Simulation summary

Sc2CO [R-3m]
functional: HSE06+D3
magnetic moment: 0.00 μB/atom